Simulation summary

r²SCAN predicts that antiperovskite NiFe3N has a formation energy of -0.05 eV per atom.
r²SCAN gives Rh3Os2Zr2B4 in Fmmm, #69 a volume of 13.0 Å³ per atom.
r²SCAN gives Rb2SrO4He in I-42d, #122 a net magnetic moment of 0.00 μB per atom.
r²SCAN+U+rVV10 gives VTiCl4 in P2/m, #10 a density of 3.08 g/cm³ and an energy above competing phases of 22 meV/atom.
HSE gives NaAsSeS in Pm, #6 a calculated band gap of 0.67 eV.
r²SCAN gives LaNi2In2 in I4/mmm a volume of 21.0 Å³ per atom.
r²SCAN+rVV10 gives Ag2Sr4C6Se5 in P321, #150 a calculated gap's slope with the logarithm of the volume of -0.78 eV, a gap's slope with pressure of 14.3 meV per GPa and a calculated least direct gap's slope with the logarithm of the volume of -0.78 eV.
r²SCAN+rVV10 gives GdLiCs2Cl6 elpasolite (remark: the magnetic order is undecided) a largest atomic moment of 6.94 μB, a magnetisation of 0.29 T and a lead of parallel spins over the best other order of 0.0 meV per magnetic atom.
r²SCAN predicts that SnKAs in P63mc, #186 has an electronic permittivity by r2SCAN of 8.75.
r²SCAN+rVV10 gives Nd2O2(CN2) in P-3m1 (remark: 4f moments left out) a net magnetic moment of 0.00 μB per atom.
HSEsol gives CsAlTeS in P-1 a calculated band gap of 3.39 eV.
r²SCAN gives In7Au2Gd in I4/mmm, #139 a net magnetic moment of 0.71 μB per atom.
GGA-PBE predicts that PbSeS6 in C2 has a formation energy of -0.05 eV per atom.
r²SCAN+U gives Fe3NiO5F in P21/c, #14 a largest atomic moment of 3.87 μB, a magnetisation of 0.00 T and a lead of parallel spins over the best other order of -194 meV per magnetic atom.
r²SCAN predicts that Cr2Na3H9 in R3, #146 has a largest atomic moment of 2.03 μB and a magnetisation of 0.44 T.
r²SCAN+U+rVV10 gives FeZnOCl3 in Pmm2, #25 a formation energy of -1.37 eV per atom.
r²SCAN predicts that rutile CrO2 has a formation energy of -2.19 eV per atom. In the lab, CrO2 (P42/mnm) shows a formation enthalpy of -598 kJ/mol (298 K).
r²SCAN+rVV10 predicts that Ba3BO3P in P63/mmc, #194 has a formation energy of -2.54 eV per atom.
r²SCAN+rVV10 predicts that LaCsF4 in P4mm, #99 has a net magnetic moment of 0.00 μB per atom.
r²SCAN predicts that Ag7GeO4 in F-43m, #216 has a net magnetic moment of 0.00 μB per atom.
r²SCAN+D4 predicts that (C3N3Cl3)(CCl4) in R3m has a net magnetic moment of 0.00 μB per atom.
r²SCAN predicts that CsBF4 in I41/amd, #141 has a net magnetic moment of 0.00 μB per atom.
HSEsol predicts that CuYSe2 in P21/c, #14 has a net magnetic moment of 0.00 μB per atom.
HSEsol predicts that BaZnS2 in Cmc21 has a volume of 24.1 Å³ per atom.